Calculations on Al3 Ni4 Zn1 (P4/mmm, no. 123) with r²SCAN yield a resistivity from phonons at 300 K (in the basal plane) of 6.575 μΩ cm, a resistivity from phonons at 300 K (along c) of 7.394 μΩ cm, an electron-phonon coupling constant λ of 0.261 and an electrons' mean free path at 300 K of 15.56 nm. With DD-r2SCANH, we obtain for F6 Ga1 La1 (Fm-3m, no. 225) a calculated band gap of 12.6 eV. Calculations on MnP-type NiGe (uniaxially strained by -1.5% along [010]) with r²SCAN yield an electron-phonon coupling constant λ of 0.236 and an electrons' mean free path at 300 K of 12.17 nm. With GGA-PBEsol, we obtain for CdZnSe2 (P-4m2) (+1% biaxial strain in the (001) plane) (remark: doubtful) a static dielectric constant of 12. Calculations on rhombohedral LaCrO3 with GGA-PBEsol (remark: not the ground state) yield a magnetic moment of 0.6 μB/atom. With r²SCAN, we obtain for Cs1 Cu3 O2 (P-3m1, no. 164) a formation energy of -0.8 eV/atom. With vdW-DF-cx+SOC, we obtain for Cr1 Fe1 Ir2 (I-4m2, no. 119) a density of states within about 0.2 eV of the Fermi level of 1.319 states/eV per atom, a largest spin moment on one atom of 0.914 μB and a largest orbital moment on one atom, in size of 0.108 μB. Calculations on Pt1 Sn1 Y1 (P6_3mc, no. 186) with LDA yield a volume of 21 Å³/atom. Calculations on Al3B2NP4 (R3m) (on the lattice of Ga3B2NP4) with HISS yield a calculated band gap of 1.3 eV. With LDA, we obtain for Ag1 Al1 S3 Sn1 Te1 (P1, no. 1) a volume of 25 Å³/atom. Calculations on LaCu2Au (P4/mmm) with LDA yield a density of states within about 0.2 eV of the Fermi level of 0.616 states/eV per atom and a mean Fermi velocity of 4.640 10⁵ m/s. With r²SCAN, we obtain for Ca1 O2 S2 Sr3 (Cmmm, no. 65) a formation energy of -2.5 eV/atom. With PET-OMat-S (machine-learned potential), we obtain for Mo4 Ta1 W3 (Pmmm, no. 47) a bulk modulus of 263 GPa. Calculations on ordered PtSe0.5S0.5 (Fmmm, no. 69) (uniaxially strained by -1.5% along [100]) with GGA-PBEsol yield an energy relative to the unstrained cell of 1.788 meV/atom and a uniaxial stress, positive in tension of -1.917 GPa. With GGA-PBEsol, we obtain for In2 Te4 Zn1 (P-42m, no. 111) a volume of 33 Å³/atom. With B1WC, we obtain for ScKTe2 (R3m) a calculated smallest direct gap of 2.138 eV. Calculations on Cd1 Hf3 N4 (Pm-3m, no. 221) with rSCAN yield a volume of 12 Å³/atom. With HSE06, we obtain for As2 In5 N2 P1 (R3m, no. 160) a density of states within about 0.2 eV of the Fermi level of 0.066 states/eV per atom. With rVV10, we obtain for Pb2SO (Pmc21) (remark: doubtful: the cell and its end members may not have kept one structure) an energy of mixing from PbO and PbS in the Pbcm structure of 147.3 meV/atom. With PET-OMat-S (machine-learned potential), we obtain for chalcopyrite AgAlSe2 (I-42d, no. 122) (uniaxially strained by -1% along [001]) a lowest optical phonon at the zone centre (negative if imaginary) of 27.11 cm⁻¹. Calculations on Al1 Cu1 (P6/mmm, no. 191) (uniaxially strained by +2.4% along [1-100], zero transverse strain) with SevenNet-0 (machine-learned potential) yield a lowest optical phonon at the zone centre (negative if imaginary) of -66.48 cm⁻¹. With PET-OMat-S+D3(BJ) (machine-learned potential), we obtain for HfZrO4 (Pc) (+0.5% biaxial strain in the (001) plane) an energy relative to the unstrained cell of 0.752 meV/atom and a mean in-plane stress, positive in tension of 2.123 GPa. Calculations on Au2GeSTe2 (P3m1) with GGA-PBEsol yield a lowest optical phonon at the zone centre (negative if imaginary) of -110.2 cm⁻¹. Calculations on Al1 Cr3 (Pm-3n, no. 223) with HSE06 yield a volume of 12 Å³/atom.